Calculated properties

CsSe2O6 (Fd-3m) was studied in PBE, where its frequency of the lowest Γ-point optical mode (negative values denote imaginary frequencies) equals -126.2 cm^-1.

Within LDA, Pd2BaP2 (P4/mmm) (external pressure of 0.5 GPa) is found to have a DOS near EF (about ±0.2 eV) of 0.340 states/eV per atom.

TaPb2ScO6 (Pmm2) (+2% [001] uniaxial strain) was studied in PBE, where its d_max from Sc to its first coordination shell equals 2.362 Å and its average Poisson strain equals -0.475 %.

TiGeO4 (Cmmm) (on the lattice of SnGeO4) was studied in MACE-MPA-0 (machine-learned potential), where its frequency of the lowest Γ-point optical mode (negative values denote imaginary frequencies) equals -126.2 cm^-1.